Calculated properties

With PBEsol, we obtain for a sheet of Zr2TiSnS8 a m$_e$* of 0.39 m_e.
With PBEsol, we obtain for the (11-20) surface of GaAlPSb in R3m (8.2 Å film) an ionization potential of 5.03 eV.
Calculations on the IrPtGeSi (110) surface in Pmc2$_1$ (film 9.3 angstroms in thickness) with LDA (remark: doubtful: it includes the strain energy of another functional's geometry) yield an E$_{surf}$ of 1.87 J/m².
With PBEsol, we obtain for the TiTaSiGe (100) surface in Pmmn (film 5.4 angstroms in thickness) a workfunction of 4.25 eV.
With LAK, we obtain for the wurtzite InSb (10-10) surface (film 8.1 angstroms in thickness) (remark: doubtful: it includes the strain energy of another functional's geometry) an E$_{surf}$ of 0.37 J/m².
With LDA, we obtain for a neutral missing Si atom (site 5 of 5) in W$_4$GeSi$_7$ in Amm2 (24-atom cell, chemical potentials of the pure elements) (remark: doubtful: it includes the strain energy of another functional's geometry) an E$_{form}$ of 3.06 eV.
Calculations on a neutral missing Cl atom in BaHfCCl in R3m (28-atom host supercell) with PBE yield a mean radial shift ⟨Δr⟩ of the defect's first neighbours (negative if inward) of -0.039 Å and a largest host-atom relaxation distance of 0.039 Å.
With PBE, we obtain for the Mg$_2$ZnO$_3$ (001) surface in Immm (film 9.1 angstroms in thickness) a nearest-neighbor distance averaged over all atoms of 2.049 Å, a film thickness (nucleus to nucleus) of 7.557 Å and a smallest interatomic separation of 2.007 Å.